Calculated properties

GGA-PBEsol run on In6Pt2CeLa in Amm2 (remark: doubtful: the cell and its end members may not have kept one structure) finished: LaPtIn3–CePtIn3 mixing energy (I4mm endmembers as reference) = -0.150 meV atom⁻¹